{"formula": "MgCd₂S₃ (magnesium cadmium sulfide)", "sg": "Cmc2₁", "xc": "DFT (r2SCAN)", "shallow-donor binding energy in the hydrogenic effective-mass approximation [meV]": 54.1, "hydrogenic donor radius [Å]": 16.8, "static dielectric constant for point-charge screening": 7.9}
{"formula": "CsSm2CuSe4", "sg": "Cmcm", "xc": "DFT (r2SCAN)", "shallow-donor binding energy in the hydrogenic effective-mass approximation [meV]": 59.2, "hydrogenic donor radius [Å]": 8.3, "static dielectric constant for point-charge screening": 14.9}